{"formula": "Si(nPr)Cl3 adsorbed on dried amorphous SiO2, with strained, exposed Si and 1.4 free OH per nm²", "case": "coverage 0.69 per nm², intact", "xc": "ωB97M-V//r2SCAN+rVV10", "remark": "the same calculation in r2SCAN+rVV10 missed its lab check; one small patch, and a learned potential made the glass; the surface is metastable, as it has a lower form; at best metastable, as a reacted form is lower in r2SCAN+rVV10", "adsorption energy (negative if bound) [eV]": -0.86}
{"formula": "SnBr4 adsorbed on the hydroxylated (0001) surface of α-Al2O3, with 15.3 bridging OH groups per nm²", "case": "coverage 0.73 per nm², intact", "xc": "rev-vdW-DF2//r2SCAN+rVV10", "remark": "not checked against measurements; a bond of the surface opens", "adsorption energy (negative if bound) [eV]": -0.75}